First-principles data

Task: estimate the HSE06 result for La on Zr's site next to Ta on Zr's site in monoclinic ZrO2 in P21/c (charge +1, spin 1/2, about C1 symmetry, nucleus: Zr with 7 O at 2.01 to 2.38 Å, 2.22 Å from the atom with the most spin) (remark: hardly checked against measurements for such a metal; a lower, rearranged state exists; the isotropic part is numerically unsure by about 3 MHz; the isotropic part lacks core polarization).
Answer: ⁹¹Zr hyperfine interaction tensor eigenvalue closest to zero -2.22 MHz, intermediate-magnitude principal value of the ⁹¹Zr hyperfine tensor 4.04 MHz and largest-magnitude principal value of the ⁹¹Zr hyperfine tensor 4.29 MHz

Task: estimate the HSE06 result for the La_Hf–F_O complex in HfZrO₄ (hafnium zirconate) in Pc, #7 (polar orthorhombic phase, Hf and Zr in alternate (001) planes, charge +1, spin 1/2, on the O site with 1 Hf and 2 Zr at a mean 2.11 Å, about C1 symmetry, nucleus: Zr with 7 O at 2.01 to 2.35 Å, 2.11 Å from the atom with the most spin) (remark: a lower, rearranged state exists; the isotropic part is numerically unsure by about 3 MHz; the isotropic part lacks core polarization).
Answer: ⁹¹Zr hyperfine interaction tensor eigenvalue closest to zero 13.1 MHz, intermediate-magnitude principal value of the ⁹¹Zr hyperfine tensor 14.5 MHz and largest-magnitude principal value of the ⁹¹Zr hyperfine tensor 16.6 MHz

Q: What does HSE06 give for B on Si's site next to Zr on Si's site in alpha-quartz SiO2 in P3221 (charge 0, spin 1/2, about C1 symmetry, nucleus: Zr with 5 O at 1.91 to 2.84 Å, part of the defect, 2.06 Å from the atom with the most spin) (remark: the isotropic part is numerically unsure by about 3 MHz; the isotropic part lacks core polarization)?
A: The ⁹¹Zr hyperfine interaction tensor eigenvalue closest to zero is 6.48 MHz, the intermediate-magnitude principal value of the ⁹¹Zr hyperfine tensor is 7.47 MHz and the largest-magnitude principal value of the ⁹¹Zr hyperfine tensor is -8.49 MHz.

Task: estimate the HSE06 result for the V_Si–P_Si complex in ZrSiO₄ (zirconium(IV) silicate) in I4₁/amd, #141 (charge 0, spin 1/2, about Cs symmetry, nucleus: Zr with 8 O at 2.11 to 2.27 Å, 4.83 Å from the atom with the most spin) (remark: the isotropic part is numerically unsure by about 3 MHz; the isotropic part lacks core polarization).
Answer: ⁹¹Zr hyperfine interaction tensor eigenvalue closest to zero 0.45 MHz, intermediate-magnitude principal value of the ⁹¹Zr hyperfine tensor 0.45 MHz and largest-magnitude principal value of the ⁹¹Zr hyperfine tensor 0.52 MHz

Task: estimate the HSE06 result for the Zr_La–Si_La complex in A-lanthanum sesquioxide (charge +1, spin 1/2, about Cs symmetry, nucleus: Zr with 5 O at 2.04 to 2.45 Å and 1 Si at 3.09 Å, part of the defect and with the most spin) (remark: hardly checked against measurements for such a metal; this charge is never the stable one; much of the isotropic part may be the PAW potential's error; the isotropic part is numerically unsure by about 3 MHz; the orbital term is left out, and may be large; the isotropic part lacks core polarization).
Answer: ⁹¹Zr hyperfine interaction tensor eigenvalue closest to zero -218 MHz, intermediate-magnitude principal value of the ⁹¹Zr hyperfine tensor -221 MHz and largest-magnitude principal value of the ⁹¹Zr hyperfine tensor -231 MHz